{"compound": "gallium orthoniobate", "space_group": "Pnc2, #30", "method": "r2SCAN", "highest polar LO phonon frequency [cm^-1]": 851}
{"compound": "Sc₂V₃O₈", "space_group": "P1̄, #2", "method": "PBEsol+U", "highest polar LO phonon frequency [cm^-1]": 770}
{"compound": "K₂LiAlH₆", "space_group": "R3̄m, #166", "method": "r2SCAN", "highest polar LO phonon frequency [cm^-1]": 1449}
{"compound": "Ruddlesden–Popper Na₂La₂Ti₃O₁₀", "method": "r2SCAN", "highest polar LO phonon frequency [cm^-1]": 922}
{"compound": "GaBF₄", "space_group": "Pnma, #62", "method": "r2SCAN", "highest polar LO phonon frequency [cm^-1]": 1153}
{"compound": "Bi₄FeAl₇O₁₈", "space_group": "P2, #3", "method": "r2SCAN+U and HSE06", "highest polar LO phonon frequency [cm^-1]": 952}
{"compound": "NiCoGeO₄", "space_group": "Imma, #74", "method": "r2SCAN+U and HSE06", "highest polar LO phonon frequency [cm^-1]": 770}
{"compound": "barium magnesium carbonate", "space_group": "R3̄c, #167", "method": "r2SCAN", "highest polar LO phonon frequency [cm^-1]": 1575}